compound  symmetry  case  theory  shear modulus G [GPa]  modulus of elasticity in tension [GPa]
Mn2 O1 Ti4  Fd-3m, #227  without spin polarization  DFT (r2SCAN)  102  262
Fe1 Ga3 O6  C2/c, #15  -  r²SCAN+rVV10  74  197
Mg4 Mn3 Ni1 O8  C2/m, #12  -  r²SCAN+U  101  253
Mn5SiO12  P-1  -  r²SCAN+U  138  350
C1 N4 Zr2  P63/mmc, #194  -  DFT (r2SCAN)  33  92
AgAl2SbSe2  I-4m2  -  r²SCAN+rVV10  20  54
F2 Li2 O4 P1 V1  P21/m, #11  -  r²SCAN+U  38  96
brownmillerite La2Co2O5  -  -  r²SCAN+U  38  103
PdIn  Pm-3m  -  DFT (r2SCAN)  35.1  96.8
Cu1 Mg1 Ni2 O4  I4/mmm, #139  -  r²SCAN+U  95  244
La2 Mo1 O5  Pnma, #62  -  DFT (r2SCAN)  18  50
CuMn2AlTe4  I-42m  -  DFT (r2SCAN)  18  48